Calculated properties

Q: What does PET-OMAD-S (machine-learned potential) give for orthorhombic CdGePAs in I2_12_12_1?
A: The incompressibility is 65 GPa.

Task: estimate the PBEsol result for tetragonal AuCuIn4 in P4/mmm.
Answer: incompressibility 72 GPa

Task: estimate the PBEsol result for monoclinic Y2Ag2TeS3 in Cm.
Answer: incompressibility 66 GPa

Task: estimate the PET-OMAD-S (machine-learned potential) result for monoclinic Sc4AsTe3Se in Cm.
Answer: incompressibility 57 GPa

Task: estimate the PET-OMat-S+D3(BJ) (machine-learned potential) result for monoclinic AlGaSe2 in Cm.
Answer: incompressibility 31 GPa

Q: What does PBEsol give for cubic La2CrGa6 in Fm-3m (remark: not the ground state)?
A: The incompressibility is 78 GPa.

Task: estimate the MACE-MPA-0 (machine-learned potential) result for monoclinic Pb5CdSe6 in C2/m.
Answer: incompressibility 43 GPa

Q: What does PBEsol give for monoclinic V6Mo2Mn in C2/m?
A: The incompressibility is 228 GPa.

Task: estimate the PET-OMat-S (machine-learned potential) result for tetragonal Mn2ZrGe2 in I4/mmm.
Answer: incompressibility 133 GPa

Task: estimate the PET-OMat-S+D3(BJ) (machine-learned potential) result for Ga2SSe2 in Cm.
Answer: incompressibility 36 GPa

Q: What does PET-MAD-S 1.6+D3(BJ) (machine-learned potential) give for MgHgZn2Se4 in I-4?
A: The incompressibility is 55 GPa.

Task: estimate the PET-MAD-S 1.6 (machine-learned potential) result for triclinic Cd4HgSeTe4 in P1.
Answer: incompressibility 39 GPa

Task: estimate the PBEsol result for orthorhombic HfVSn2O8 in Immm.
Answer: incompressibility 208 GPa

Task: estimate the rVV10 result for monoclinic TaMoSe4 in Pm.
Answer: incompressibility 49 GPa

Task: estimate the SevenNet-0+D3(BJ) (machine-learned potential) result for monoclinic Ga3Al5P5As3 in Cm.
Answer: incompressibility 84 GPa

Q: What does PET-OMat-S (machine-learned potential) give for hexagonal Mg3Y3CuZn2 in P-62m?
A: The incompressibility is 56 GPa.